r²SCAN+rVV10 run on hydroxylated MgO(111) with 13.1 bridging OH/nm², plus 4.4 adsorbed HF/nm², 0.92 nm^2 surface supercell (remark: a rebuilt layer, which a real surface needn't reach) finished: Q_Bader (mean) of added F bound to 3 Mg = -0.92 e, mean F-Mg bond length for added F bonded to 3 Mg = 2.011 Å
scalar-relativistic Hartree-Fock run on an isolated pair of neutral P and Lu atoms, lowest electronic state found, relative to the separate atoms (remark: not checked against measurements) finished: pair interaction energy at an interatomic distance of 0.6 Å = 819.9 eV, pair interaction energy at an interatomic distance of 0.7 Å = 482.6 eV, pair interaction energy at an interatomic distance of 0.8 Å = 301.6 eV, pair interaction energy at an interatomic distance of 0.9 Å = 193.5 eV, pair interaction energy at an interatomic distance of 1 Å = 124.4 eV, pair interaction energy at an interatomic distance of 1.1 Å = 80.25 eV
B2GP-PLYP-D3(BJ)//ωB97X-D3(BJ) run on production of NH₂⁻ plus InH₂ by dissociative attachment of a free electron to vapor-phase InH₂(NH₂) (remark: not checked against measurements) finished: thermodynamic energy threshold E_thr at 0 K = 2.63 eV
PBEsol ΔSCF on HSE06 geometries run on amorphous HfO2 on amorphous In3GaZn2O8, O atom (bonded to 1 H at 0.99 Å, 1 Ga at 2.08 Å, 1 In at 2.27 Å and 1 Hf at 2.33 Å; bonded to the added H; 2.0 Å into the amorphous In3GaZn2O8 from the interface) at N on O's site with added H (charge +3; spin moment 1 μB; 1.8 Å into the amorphous In3GaZn2O8 from the interface) in a stack (remark: atoms' shifts narrowly missed their lab check; one small model of the interface; includes a wider rearrangement of the stack; atoms move off their sites; a lower structure may be missing) finished: initial-state contribution to the O 1s core-level shift relative to the mean line position inside defect-free amorphous In₃GaZn₂O₈ = 1.34 eV, final-state relaxation component of the oxygen 1s photoemission shift from the average line inside the amorphous In₃GaZn₂O₈ before the defect is introduced = 0.49 eV
HSE06 run on N occupying the oxygen site in amorphous 2:3:1 In-Ga-Zn oxide, mean for 3 sites with 2 indium and 2 gallium next to the oxygen being replaced (remark: a learned potential made the glass; not checked against measurements, and a related check on crystals missed; the RPA puts such levels lower in energy) finished: (+1/-1) thermodynamic transition level below the conduction band edge = 1.00 eV
transition-state theory with Eckart tunneling on PBE0-D3(BJ)//ωB97X-D3(BJ) run on gas-phase reaction Al(CH3CH(CH3)O)(CH3)2 + Si(NH2)4 → Al(NHSi(NH2)3)(CH3CH(CH3)O)(CH3) + CH4, second reactant: a molecular model of an amino group; surface modeled: silicon nitride (remark: not checked against measurements) finished: log10 of the bimolecular rate constant in cm³/(molecule·s) at 100 °C (high-pressure limit) = -16.4, log10 of the bimolecular rate constant in cm³/(molecule·s) at 200 °C (high-pressure limit) = -16.4, log10 of the bimolecular rate constant in cm³/(molecule·s) at 300 °C (high-pressure limit) = -16.4, log10 of the bimolecular rate constant in cm³/(molecule·s) at 400 °C (high-pressure limit) = -16.4
ωB97M-V/SMD//B3LYP-D4 with 12 explicit outer waters plus a DLPNO-CCSD(T) correction found without them run on acid dissociation [GeF₄(OH)(H₂O)]⁻ ⇌ [GeF₄(OH)₂]²⁻ + H⁺ in aqueous solution (remark: the same calculation in ωB97M-V/SMD missed its lab check; the method's mean absolute error on like measurements is 1.9 log units) finished: pKa value at 25 °C = 6.6
r²SCAN run on amorphous multicomponent oxide with In, Ga and Zn cations in a mole ratio of 2:1:1, In atom (with a share of the trapped electrons; neighbours O at 2.16, 2.17 and 2.38 Å; nearest metal Zn at 2.71 Å; 5.19 Å from the defect) at interstitial H (charge -1; as a hydroxyl; nearest metals In at 2.5 Å, In at 2.7 Å, Zn at 2.8 Å, Zn at 2.8 Å and In at 2.9 Å) (remark: such values missed their lab check, which had only other elements; a learned potential made the glass; the structure isn't a minimum in HSE06; metals trap two of the electrons, and in HSE06 such forms are almost never as stable as charge +1; includes a lasting rearrangement of the glass) finished: ¹¹⁵In NMR quadrupolar coupling parameter C_Q = 386 MHz, η_Q = 0.74
GGA-PBEsol run on orthorhombic Pca2_1 HfO₂ with La and Al on 3.12% and 3.12% of the cation sites and compensating V_O on 1.56% of the O sites, stress-free, single Hf₃₀LaAlO₆₃ special quasirandom structure, collective polarization reversal through the Pbcm intermediate with oxygen crossing the cation planes (remark: not checked against measurements) finished: polarization reversal barrier = 152.5 meV per formula unit, ΔE(reversed − initial), same dopant site occupancy = 1.3 meV per formula unit, half the switched polarization along c = 68.1 μC cm⁻²
r²SCAN-D4//ωB97X-D3(BJ) run on dissociative electron attachment to gas-phase Fe(NO) giving Fe⁻ + NO (remark: not checked against measurements; a ground state's spin is unsure) finished: thermodynamic energy threshold E_thr at 0 K = 1.46 eV
B3LYP-D4/C-PCM run on aqueous-phase Si–N bond breaking by HF in silicon nitride modeled by the Si(OH)₃-NHSi(OH)₃ cluster, microsolvated by 3 extra waters, 1 mol/L etchant, associative route (remark: this method missed its lab check; ωB97M-V's Si-N barriers are far below those from measured etch rates) finished: Gibbs energy change at 25 °C on going from the structure at the foot of the ωB97M-V barrier to the one at its top = 43.8 kJ mol⁻¹
LAK on r²SCAN geometries run on amorphous In-Ga-O with In:Ga = 1:5, O atom (bonded to 1 In and 2 Ga; 2.93 Å from the defect) at interstitial H (charge -1; as a hydroxyl; nearest metals Ga at 2.5 Å, In at 2.5 Å, Ga at 2.5 Å, Ga at 2.8 Å and In at 2.9 Å) (remark: such values missed their lab check; a learned potential made the glass; metals trap two of the electrons, and in HSE06 such forms are almost never as stable as charge +1) finished: ¹⁷O quadrupole coupling constant (C_Q) = 5.26 MHz
optB88-vdW//r²SCAN+rVV10 run on clean W(110), tetrakis(dimethylamido)zirconium adsorbed on a full inhibitor layer of (dimethylamino)trimethylsilane (bound by SiMe3(NMe2) → SiC5H14N* + ½ H2; 2.0 per nm²), simulation cell cross-section 1.48 nm² (remark: not checked against measurements) finished: molecular ΔE_ads (negative for binding) = -0.90 eV
scalar-relativistic ωB97M-V run on an isolated pair of neutral Cr and Rh atoms, lowest electronic state found, relative to the separate atoms (remark: not checked against measurements) finished: pair interaction energy at an interatomic distance of 0.6 Å = 985.4 eV, pair interaction energy at an interatomic distance of 0.7 Å = 537.5 eV, pair interaction energy at an interatomic distance of 0.8 Å = 302.7 eV, pair interaction energy at an interatomic distance of 0.9 Å = 176.9 eV, pair interaction energy at an interatomic distance of 1 Å = 105.3 eV, pair interaction energy at an interatomic distance of 1.1 Å = 62.52 eV
HISS + transition-state theory with a kT/h prefactor run on Si dangling bond backed by two Si and one O near the SiO₂/Si₀.₇₅Ge₀.₂₅(001) interface, with the Si₀.₇₅Ge₀.₂₅ strained to Si, 0.7 Å into the Si0.75Ge0.25 from interface 2, total charge +1, reaction: Si-H + H in a bond of the channel → bare Si + H2 (remark: one path at one site in one model; the H2 is bound to the site; the same calculation in HSE06 missed its lab check) finished: common logarithm of the forward rate coefficient in s⁻¹, with zero-point correction, at 125 °C = -2.5, common logarithm of the forward rate coefficient in s⁻¹, with zero-point correction, at 400 °C = 4.0, base-10 logarithm of the reverse rate constant (s⁻¹) including zero-point energy at 125 °C = 3.1, base-10 logarithm of the reverse rate constant (s⁻¹) including zero-point energy at 400 °C = 7.3
ωB97M-V//ωB97X-D3(BJ) run on formation of separated Co(CO)(NO)(N₂)⁻ and CO from the weakly bound fragment complex Co(CO)₂(NO)(N₂)⁻ in the gas phase (remark: not checked against measurements; the double hybrid and the other functionals disagree; spin-contaminated) finished: dissociation energy (T = 0 K) = 1.13 eV
r²SCAN run on amorphous Ga-Zn-O with Ga:Zn = 1:1, O atom (bonded to 2 Ga and 1 Zn; 3.07 Å from the defect) at interstitial H (charge -1; as H on metal; nearest metals Zn at 1.7 Å, Zn at 1.8 Å, Ga at 2.5 Å, Zn at 3.1 Å and Ga at 3.3 Å) (remark: not checked against measurements; a learned potential made the glass; usually not the lowest form at this charge; without the cell's charged background, about 0.2 eV higher per unit of positive charge; with the core hole its sign may differ) finished: initial-state O 1s core-level shift (CLS) from the mean O binding energy in the defect-free film = -0.30 eV, change in the atom's initial-state O 1s binding energy on introducing the defect = -0.13 eV
r²SCAN run on RuAl (space group Pm-3m), (210) surface, 16.0 Å slab, relaxed in the 1×1 cell, cut between atomic planes 0.67 Å apart, with Ru outermost on one side and Al on the other, on the side cut with Ru outermost, for the outermost Ru atom (remark: r2SCAN probably overstates the clean faces' magnetism) finished: atomic displacement along the outward surface normal from the bulk-truncated position = -0.17 Å, in-plane displacement from the bulk position = 0.11 Å, q_Bader = -1.06 e, shortest Ru-Al interatomic distance = 2.516 Å, magnetic moment on the atom = 1.03 μB
ωB97M-V//ωB97X-D3(BJ) run on gas-phase dissociation InMe(OEt)⁺ → InMe + OEt⁺ (rearranged) (remark: not checked against measurements) finished: dissociation energy (T = 0 K) = 1.66 eV
transition-state theory on r²SCAN+rVV10 run on amorphous TiO₂ with 4.1 OH per 100 Å² of surface, reaction Ru(tmm)(CO)3 → Ru(tmm)(CO)2* + CO (Ru(tmm)(CO)3 = tricarbonyl(trimethylenemethane)ruthenium) at a full inhibitor layer of aniline (bound by aniline + OH* → C6H6N* + H2O; 2.7 per nm²), 1.46 nm² slab cell, gas phase at 10 Pa (remark: not checked against measurements; from a constrained structure, not a true saddle; one patch of a glass that a learned potential made; with estimated vibrations) finished: log₁₀ of the Arrhenius prefactor for the surface reaction starting from the adsorbed state, in s⁻¹, at 250 °C = 12.7, log10 of the rate constant from the adsorbed state in s⁻¹ at 250 °C = -3.3
LDA on r²SCAN+rVV10 geometries run on a free-standing (010) film of 6 cation layers cut from monoclinic (P21/c) Hf0.5Zr0.5O2, Hf and Zr in alternate planes, with 1 HCl taken up on each face per 27 Å² cell (remark: not checked against measurements) finished: surface energy (mean of both faces, relative to the crystal and free HCl at 0 K) = 0.67 J/m^2, relative energy ΔE taking the bulk m-phase (P21/c) and isolated HCl at 0 K as zero = 184.8 meV per cation, integral adsorption energy per HCl, starting from the uncovered film (negative for exothermic uptake) = -1.622 eV
vdW-DF2 run on H₂S adsorbed at the bare (100) face of cubic TaN, distorted, coverage 0.65 per nm², reacted: split into SH (on Ta) and H (on Ta), 1 S-H bond opened (remark: the same calculation in r2SCAN+rVV10 missed its lab check; the thin slab distorts; the surface is metastable, as it has a lower form; other products may be lower) finished: reactive chemisorption energy, gas-phase reference (negative = exothermic) = -2.25 eV
r²SCAN ΔSCF run on diamond-cubic Ge (space group Fd-3m), S on Ge's site next to interstitial O, at the measured lattice, charge +2, atom: Ge with 1 O at 1.76 Å, 2 Ge at 2.44 Å and 1 S at 2.45 Å, 1.8 Å from the defect (remark: such values missed their lab check; one k-point can split like atoms by about 0.3 eV; less sure, as charge may have moved towards the hole) finished: final-state contribution to the Ge 2p core-level shift relative to the perfect crystal = 0.29 eV
r²SCAN+rVV10 run on LaF₃(0001), reaction La* + 3 F* + HNMe2(g) → La vacancy + LaF2(NMe2)(g) + HF(g) at a top La atom (originally bonded to 9 F), 1.33 nm^2 surface supercell (remark: this method missed its lab check on which materials etch) finished: ΔE_rxn per atom removed (overall reaction) = 7.80 eV
RPBE on rescaled r²SCAN geometries run on Ir (space group Fm3̄m), free-standing (110) slab, 0.27 nm thick,, thickness 2 ML, temperature 300 K, current direction [11̄0] (remark: not checked against measurements) finished: Sharvin conductance per unit width = 6.49 G₀/nm, conductance per unit cross-section in the ballistic limit = 1.83 ×10¹⁵ S/m², ballistic conductance per area normalized to the bulk value = 0.918, bulk-normalized conductivity (CRTA, same τ as bulk) = 0.827
PBE0-D3(BJ)//ωB97X-D3(BJ) run on gas-phase DEA reaction SnCl₂(NH₂) + e⁻ → SnCl(NH₂) + Cl⁻ (remark: not checked against measurements) finished: thermodynamic energy threshold E_thr at 0 K = -1.49 eV
harmonic transition-state theory on rev-vdW-DF2 run on the reaction CH3CHCO* + O* → CH2CHCO* + OH* on Co(0001) (remark: this method missed its lab check on barriers) finished: log10 of the forward rate constant in s⁻¹ at 200 °C, per site at unit coverages = 0.4, log10 of the forward rate constant in s⁻¹ at 300 °C, per site at unit coverages = 2.5, log10 of the forward rate constant in s⁻¹ at 400 °C, per site at unit coverages = 4.1, log10 of the reverse rate coefficient in s⁻¹ per surface site at 300 °C, for unit coverages of the reacting species = 2.6
transition-state theory on optB88-vdW//r²SCAN+rVV10 run on amorphous SiO₂ with 4.1 OH per 100 Å² of surface, reaction [C2H3O2]* + Ru(dmpd)2 → dmpd* + [C2H3O2]Ru(dmpd) (Ru(dmpd)2 = bis(2,4-dimethylpentadienyl)ruthenium) at a full inhibitor layer of acetic acid (bound by AcOH + OH* → C2H3O2* + H2O; 3.4 per nm²), less one molecule per cell,, 1.45 nm² slab cell, gas phase at 10 Pa (remark: not checked against measurements; a higher saddle may lie on the way; a lower path may exist; a spectator ligand has slipped on or left its metal; from a constrained structure, not a true saddle; one patch of a glass that a learned potential made; the slab has a lower form; with estimated vibrations) finished: base-10 logarithm of the per-site net rate in s⁻¹ at 150 °C, assuming no competing reactions = -37.3, base-10 logarithm of the per-site net rate in s⁻¹ at 250 °C, assuming no competing reactions = -30.5, base-10 logarithm of the per-site net rate in s⁻¹ at 350 °C, assuming no competing reactions = -25.9
binary-encounter-Bethe (BEB) theory on Hartree-Fock orbitals with an ωB97M-V threshold run on gaseous [Al(NMe2)3]2, name: tris(dimethylamido)aluminium dimer (remark: not checked against measurements) finished: peak total electron-impact ionisation cross-section = 50.9 Å², electron energy E_max at peak ionization cross section = 76 eV
scalar-relativistic r²SCAN run on an isolated pair of neutral O and Sr atoms, lowest electronic state found, the interaction energy over the bare nuclei's repulsion (remark: not checked against measurements) finished: screening function at an interatomic distance of 1.6 Å = -0.00112
PBEsol on HSE06 geometries run on monoclinic Ga₂O₃, Fe-for-Ga substitution (Fe_Ga), charge +1, spin 2, on the Ga site with 6 O at a mean 2.00 Å, about C1 symmetry, nucleus: Ga with 6 O at 1.92 to 2.15 Å, 3.11 Å from the atom with the most spin (remark: the ground state is unsure) finished: ⁶⁹Ga quadrupole coupling constant = 11.0 MHz, spin-up minus spin-down electron count in the atom's Voronoi cell = 0.003 electrons
harmonic transition-state theory on r²SCAN+rVV10//rev-vdW-DF2 run on CH₃CH₂OH* → CH₃CHOH* + H* on Rh(111) already carrying 9.9 × 10¹⁴ CO/cm², cell cross-section 1.01 nm^2 (remark: the same calculation in rev-vdW-DF2 missed its lab check on clean surfaces' barriers; includes a transfer of charge that depends on the cell, and is probably overstated; the barrier may be too high, as the path starts above the reactants' lowest state; the barrier may be too low, as DFT didn't follow the whole path; the slab's lower magnetic state isn't used) finished: log10 of the reverse rate coefficient in s⁻¹ per surface site at 300 °C, for unit coverages of the reacting species = 6.3